Task: estimate the BEEF-vdW result for a neutral aluminum-on-ruthenium antisite defect in orthorhombic Ru2CoPtAl4 (space group Cmmm, #65) (32-atom cell, μi = μi(pure element)) (remark: doubtful: it includes the strain energy of another functional's geometry).
Answer: formation energy 1.35 eV

Task: estimate the r2SCAN meta-GGA result for a neutral vacant hafnium site in trigonal HfZr2MoN4 (space group P3m1, #156) (32-atom cell, μi = μi(pure element)).
Answer: formation energy 1.79 eV